Computed values

- Ba1 Ca1 S3 Sr1 (C2/m): DFT-r2SCAN ρ_calc 3.585 g/cm³, average nearest-neighbour interatomic distance 2.972 Å, length of lattice vector a 22.31 Å, lattice constant b 4.278 Å, lattice parameter c 7.437 Å, β (conventional cell) 109.5 degrees
- Cd9 Li1 (P4/mmm): MACE-MPA-0 (machine-learned potential) ΔH_f -0.1 eV per atom
- FeRhNi (I4mm): BLYP computed E_gap 0.0 eV
- Mn1 Ru2 Ta1 (P4/mmm): DFT-HSE06 ΔH_f -0.5 eV per atom
- Al3 As3 Ga2 Sb2 (Cm): PET-OMAD-S (machine-learned potential) longitudinal acoustic velocity (polycrystalline average) 4.744 km s⁻¹, polycrystalline transverse sound velocity 2.697 km s⁻¹, Debye temperature (elastic) 305.2 K
- Al4 As3 Sb1 (Pmm2), under biaxial strain of -0.5% in the (001) plane: DFT-r2SCAN atomic volume 24 Å3/atom
- Ba1 O8 Sr1 W2 (I-4): DFT-r2SCAN (remark: doubtful) m_e* 2.09 mₑ
- La1 N1 Ni1 (P4₂/mmc): rSCAN average DOS within approximately ±0.2 eV of the Fermi level 0.400 states/eV per atom
- PdAu3N (Pm-3m): DFT-r2SCAN ΔH_f 0.6 eV per atom
- MgZnO2 (P4/mmm): DFT-PBEsol lowest zone-centre optic mode frequency (negative when imaginary) 182.1 1/cm, directionally averaged lattice thermal conductivity κ_L at room temperature 18.02 W m⁻¹ K⁻¹, lattice thermal conductivity κ_⊥ (normal to c) at room temperature 18.05 W m⁻¹ K⁻¹, c-axis phonon thermal conductivity κ_ph at room temperature 17.95 W m⁻¹ K⁻¹, direction-averaged lattice contribution to the thermal conductivity at room temperature with every element isotopically pure 18.46 W m⁻¹ K⁻¹
- Cd1 Cu2 Mg1 (Fm-3m): DFT-HSE06 average DOS within approximately ±0.2 eV of the Fermi level 0.233 states/eV per atom, avg. Fermi velocity v_F 14.89 10⁵ m/s
- Sc2OS2 (Cmc21): HISS computed E_gap 3.3 eV
- I2 O1 Ru1 (Immm): r²SCAN+D3(BJ) atomic volume 24 Å3/atom
- Al4 As4 In1 Sb1 (I-4m2): DFT-PBEsol m_e* 0.09 mₑ
- Al1 Pb1 Re1 (P4/nmm): LAK average DOS within approximately ±0.2 eV of the Fermi level 0.536 states/eV per atom
- Br6 Cs2 Na1 Sb1 (Fm-3m): SevenNet-0 (machine-learned potential) atomic volume 39 Å3/atom